Computed values

dissociation of MoO2* into MoO* and O* on the Si-terminated (112) surface of tetragonal MoSi2 precovered with 16.9 Si/nm², surface cell area 1.24 nm² by optB88-vdW//rev-vdW-DF2 (remark: this method puts whole depositions too far uphill; the surface itself rearranges; the layer rearranges into a lower form than its reference; the layer has a lower arrangement that the search missed) => reaction energy with each species adsorbed separately 0.03 eV